Crystal  System  Method  Remark  Result
amorphous InGaZnO4 of low density (4.75 g/cm³)  Zn atom (bonded to 3 O; to 4 O without the defect; 2.31 Å from the defect) at an O vacancy holding one H (charge -1; as H on metal; the missing O was bonded to 1 In and 3 Zn; nearest metals Zn at 1.7 Å, In at 2.0 Å, Zn at 2.3 Å, Zn at 3.1 Å and Zn at 3.2 Å)  HSE06 on r²SCAN geometries  such values missed their lab check; a learned potential made the glass; it may ionize in a larger cell; metals trap two of the electrons, and in HSE06 such forms are almost never as stable as charge +1; the sign means little, as η is near 1  C_Q(⁶⁷Zn) -43.5 MHz
the reaction Rh(CO)3* → Rh(CO)2* + CO* on Rh(111)  -  RPBE//rev-vdW-DF2  -  energy barrier for the surface reaction from the adsorbed initial state 0.09 eV
amorphous indium gallium oxide with an atomic In:Ga ratio of 3:1  O atom (of those within 4 Å) whose 1s level changes most at an O vacancy (charge 0)  r²SCAN with a full core hole  such values missed their lab check; a learned potential made the glass; some sites may ionize in a larger cell; some sites aren't minima in HSE06; some sites include a lasting rearrangement of the glass  photon energy at which the O K-edge absorption cross-section rises to 0.25 Mb (mean of 14 sites, 1 eV broadening, calibrated on the experimental ZnO peak) 531.30 eV; O K-edge XANES onset energy (minimum across 14 sites, 0.25 Mb cross-section criterion, 1 eV broadening, energy scale aligned with the measured ZnO peak) 529.87 eV; O K-edge XAS leading-edge position at a cross section of 0.25 Mb, maximum over 14 absorbing sites, with 1 eV broadening and energies calibrated to the measured ZnO peak 531.93 eV; 1σ dispersion in the onset position of the oxygen K absorption edge over 14 sites 0.53 eV; mean E_onset at the O K edge (5 sites bonded to 2 In + 1 Ga, threshold 0.25 Mb, broadening 1 eV, calibrated to expt. ZnO peak) 531.62 eV; photon energy at which the O K-edge absorption cross-section rises to 0.25 Mb (mean of the 4 sites where the absorber is bonded to 3 In, 1 eV broadening, calibrated on the experimental ZnO peak) 530.83 eV
short-circuited SrRuO₃/BaTiO₃/SrRuO₃ (001) capacitor with a tetragonal P4mm film and SrO-terminated electrodes  17 cation planes thick, ending in TiO2, cubic perovskite SrRuO3 strained to fit the film, abrupt single-domain model, with Zr in place of all the outermost cations at its top interface, polarized away from the top interface  r²SCAN+rVV10  not checked against measurements; a band edge is near the Fermi level in r2SCAN+rVV10, so carriers may spill into the film  fraction of the bulk out-of-plane polarization retained at the center of the film 77 %